First-principles data

| formula | space group | functional | lowest zone-center optical phonon frequency (negative if imaginary) [cm^-1] |
|---|---|---|---|
| YAgOS | I-4m2, #119 | SevenNet-0 (machine-learned potential) | -217.4 |
| Pd2NiSi6 | I4/mmm, #139 | PET-OMat-S (machine-learned potential) | 64.27 |